| Crystal | Symmetry | Case | lab value | Method | Remark | Result |
|---|---|---|---|---|---|---|
| Cu1 In1 Pd1 Ta1 | F-43m | - | - | vdW-DF-cx | - | min. optical phonon freq. at Γ (imag. as negative) 130.6 cm^-1 |
| Ge1 Mn1 Ni1 | P6_3/mmc | - | - | PBEsol | - | density of states within about 0.2 eV of the Fermi energy 0.671 states/eV per atom; spin polarization ratio near the Fermi energy -13.20 %; max. atomic spin moment ms 2.585 Bohr magnetons; magnetocrystalline anisotropy energy (MAE, easy axis positive) 0.018 meV atom⁻¹; MAE per unit volume (positive for easy-axis anisotropy) 0.236 MJ/m³; orbital moment of the most magnetic element 0.012 Bohr magnetons |
| CaC4O4 (calcium squarate) | I4_1/amd | +1.6% [100] uniaxial strain, lateral dimensions fixed | - | TM | - | me* 2.23 m₀ |
| Cd1 Hg1 Se1 Te1 | P4/mmm | - | - | PET-OMat-S (machine-learned potential) | - | bulk modulus K 52 GPa |
| C6N4 (TCNE) | P2_1/c | -0.8% (010) biaxial strain | - | r2SCAN+D3(BJ) | - | E(ε) − E(0) 0.240 meV atom⁻¹; mean in-plane stress (negative in compression) -0.156 GPa |
| HP1-silicon(IV) sulfide | - | -1.2% uniaxial deformation along [001] | - | vdW-DF-C09 | - | hole conductivity effective mass (directional harmonic mean) 1.244 m₀; E(ε) − E(0) 0.508 meV atom⁻¹; σ (uniaxial, tension positive) -0.600 GPa |
| Ba6SnO8 | Fm-3m | +3% biaxial strain in the (001) plane | - | HSE06 | - | V/N 21.5 Å³ per atom |
| CoPd | Pnma | - | Pd0.5Co0.5 (alloy): band gap = 0 eV (metallic, no gap) | HSEsol | - | calculated energy band gap 0.00 eV |
| KOH (caustic potash) | R3m | - | - | GW (G0W0 from PBE) | - | calculated direct band gap 6.349 eV |
| C5H5I3GaN | P21/c | - | - | rVV10 | - | me* 4.65 m₀ |
| HgZn3Se4 | P-4m2 | - | - | PET-OMat-S (machine-learned potential) | without LO-TO splitting | highest optical phonon frequency at Γ 216 cm^-1 |
| Cd2 Ge1 Se4 | Ama2 | - | - | r2SCAN | - | crystal density 5.176 g cm⁻³; mean nearest-neighbour distance 2.458 angstrom; lattice parameter a 7.917 angstrom; cell parameter along the b axis 8.035 angstrom; length of lattice vector c 12.37 angstrom |